Crystal	System	Functional	Remark	⁷¹Ga quadrupolar coupling constant C_Q [MHz]	Quadrupolar asymmetry parameter η_Q
amorphous Ga-Zn oxide (Ga:Zn = 5:1)	Ga atom (bonded to 4 O; 2.92 Å from the defect) at an O vacancy holding one H (charge +1; as H on metal; the missing O was bonded to 3 Ga; nearest metals Ga at 1.7 Å, Ga at 2.3 Å, Ga at 2.5 Å, Ga at 2.9 Å and Ga at 3.3 Å)	r2SCAN	such values missed their lab check; a learned potential made the glass	25.6	0.47
a-InGaO (In:Ga = 1:5)	Ga atom (bonded to 5 O; 2.76 Å from the defect) (the lower in coupling of 2 such) at interstitial H (charge -1; as a hydroxyl; nearest metals Ga at 2.6 Å, Ga at 2.6 Å, Ga at 2.8 Å, Ga at 2.8 Å and In at 3.0 Å)	r2SCAN	such values missed their lab check; a learned potential made the glass; the structure isn't a minimum in HSE06; metals trap two of the electrons, and in HSE06 such forms are almost never as stable as charge +1; includes a lasting rearrangement of the glass	-18.1	0.79